Simulation summary

a dielectric-dependent hybrid + spin-orbit coupling predicts that BaTiO3/LaScO3 on LaScO3(001) has a hole barrier from the first layer into the second of 0.345 eV, a calculated first layer's gap of 3.10 eV and a calculated second layer's gap of 6.17 eV. a dielectric-dependent hybrid + spin-orbit coupling gives β-Al0.25In0.25Ga1.5O3/β-AlxIn1−xGaO3 (x = 0.5) on β-Al0.25In0.25Ga1.5O3(−201) (remark: this method failed a lab check: barrier for holes) a hole barrier from the first layer into the second of -0.251 eV.